First-principles data

Sn<sub>4</sub>Si<sub>3</sub>GeSe<sub>12</sub> [P1]; hybrid DFT (HSE06) (remark: doubtful: it includes the strain energy of another functional's geometry); alloy formation enthalpy from the P21/c parent compounds SnGeSe<sub>3</sub> and SnSiSe<sub>3</sub>: 3.097 meV/atom